Computed values

| Formula | System | Method | Remark | Result |
|---|---|---|---|---|
| amorphous HfO2 with 6.7 OH per nm² | reaction O-H* + HfCp(NMe2)3 → O-Hf(C5H5)(NMe2)2* + HNMe2 (HfCp(NMe2)3 = (cyclopentadienyl)tris(dimethylamido)hafnium) at a full inhibitor layer of benzenethiol (bound by PhSH + OH* → C6H5S* + H2O; 4.2 per nm²), less one molecule per cell,, 1.19 nm² cell | r2SCAN+rVV10 | not checked against measurements; a surface atom is drawn up, over an unknown barrier; one patch of a glass that a learned potential made | reaction energy from the separated reactants to the adsorbed products -0.84 eV; reaction energy between isolated reactants and isolated products -0.33 eV |
| amorphous TiO2 with 4.1 OH per nm² | reaction [C6H6N]* + Ru(tmm)(CO)3 → [C6H6N]Ru(tmm)(CO)2* + CO (Ru(tmm)(CO)3 = tricarbonyl(trimethylenemethane)ruthenium) at a full inhibitor layer of aniline (bound by aniline + OH* → C6H6N* + H2O; 2.7 per nm²), 1.46 nm² cell | rev-vdW-DF2//r2SCAN+rVV10 | not checked against measurements; one patch of a glass that a learned potential made | reaction energy from the separated reactants to the adsorbed products 0.12 eV |
| Al(CH3CH(CH2)CH3)3Br* → Al(CH3CH(CH2)CH3)2Br* + CH3CH(CH2)CH3* on the Al-terminated Al3Ti(110) surface | - | rev-vdW-DF2 | this method puts whole depositions too far uphill | reaction energy at infinite separation of the adsorbed species -0.30 eV |
| 2×1-reconstructed Si0.5Ge0.5(100) surface, one H per dimer atom | etch step H(g) → H (on its neighbour Ge), with the surface's Ge-Ge parted (the first reaction of H• near the Si-Ge back bond of (*Ge)(*Si)SiH2; once the site has reacted with 1 H2), at a site where one Ge atom starts bonded to Si at 2.39, Ge at 2.43, Ge at 2.44, Ge at 2.45 Å, 1.22 nm² cell | RPBE//r2SCAN+rVV10 | not checked against measurements; one random arrangement of the alloy | ΔE_rxn (separated reactants → product) -0.82 eV |